{"compound": "Ac4Ni3Ir", "space_group": "Pmm2", "method": "r²SCAN", "density [g/cm3]": 10.33, "energy relative to competing phases [meV/atom]": 63, "cohesion energy [eV per atom]": 4.72, "D(EF) [per eV per atom]": 0.68}
{"compound": "Ba3HfO5", "space_group": "Amm2", "method": "r²SCAN", "density [g/cm3]": 6.89, "energy relative to competing phases [meV/atom]": 12, "cohesion energy [eV per atom]": 6.23}
{"compound": "Ni2Pt3", "space_group": "I4/mmm", "method": "r²SCAN", "density [g/cm3]": 17.19, "energy relative to competing phases [meV/atom]": 10, "cohesion energy [eV per atom]": 5.39, "D(EF) [per eV per atom]": 0.89}
{"compound": "pyrochlore neodymium zirconate", "method": "r²SCAN", "density [g/cm3]": 6.31, "energy relative to competing phases [meV/atom]": -27, "observed": "density = 6270 kg/m³, or 6.27 g/cm³"}
{"compound": "WB", "space_group": "Pnma", "method": "r²SCAN", "density [g/cm3]": 15.58, "energy relative to competing phases [meV/atom]": 33, "cohesion energy [eV per atom]": 7.42, "D(EF) [per eV per atom]": 0.41, "observed": "WB (tetragonal, I41/amd): cohesive energy = 7.73 eV per atom (atomization energy from thermochemical data at 298 K); WB (δ, tetragonal, I41/amd): density = 15.74 g/cm³ (theoretical density)"}
{"compound": "Cu2Zn2Ge3I12", "space_group": "P-1", "method": "r²SCAN+rVV10", "density [g/cm3]": 5.15, "energy relative to competing phases [meV/atom]": 10, "cohesion energy [eV per atom]": 2.56}
{"compound": "CaCdHf2O6", "space_group": "R-3", "method": "r²SCAN", "density [g/cm3]": 7.56, "energy relative to competing phases [meV/atom]": 27, "cohesion energy [eV per atom]": 6.48}
{"compound": "PdPbBi", "space_group": "F-43m", "method": "r²SCAN", "density [g/cm3]": 11.13, "energy relative to competing phases [meV/atom]": 26, "cohesion energy [eV per atom]": 3.26, "D(EF) [per eV per atom]": 0.70}
{"compound": "ZnAlAsS", "space_group": "Cc", "method": "r²SCAN", "density [g/cm3]": 3.91, "energy relative to competing phases [meV/atom]": 24, "cohesion energy [eV per atom]": 3.49}
{"compound": "marcasite-type NiSe2", "space_group": "Pnnm", "method": "r²SCAN+rVV10", "density [g/cm3]": 6.53, "energy relative to competing phases [meV/atom]": 8, "cohesion energy [eV per atom]": 3.78, "observed": "density = 6.72 g/cm³ (kullerudite, calculated from cell, X-ray)"}
{"compound": "Lu2Sc4WN8", "space_group": "P-4m2", "method": "r²SCAN", "density [g/cm3]": 7.24, "energy relative to competing phases [meV/atom]": 143, "cohesion energy [eV per atom]": 6.43, "D(EF) [per eV per atom]": 0.18}
{"compound": "CoMn3Mo2N6", "space_group": "R3m", "method": "r²SCAN", "density [g/cm3]": 7.19, "energy relative to competing phases [meV/atom]": 31, "cohesion energy [eV per atom]": 5.03}